- gas-phase dissociative ionization e⁻ + IrCp(py) → Ir(py)⁺ + Cp + 2 e⁻, py: pyridine: B2GP-PLYP-D3(BJ)//ωB97X-D3(BJ) (remark: not checked against measurements) minimum energy thermochemically required for the reaction at 0 K 11.99 eV